Computed values

CaZnCo2F8 in Cmmm, #65 / r2SCAN+U / mean local plus induced spin moment per Co atom 3 μ_B
Co2CrGa in P4/mmm, #123 / DFT (r2SCAN) / mean local plus induced spin moment per Co atom 0.88 μ_B / mean local plus induced spin moment per Cr atom 1.61 μ_B
Y2MgIrO6 in P21/c, #14 / DFT (r2SCAN) / mean local plus induced spin moment per Ir atom 1 μ_B
FeAl2Se4 in I-4, #82 / DFT (r2SCAN) / mean local plus induced spin moment per Fe atom 4 μ_B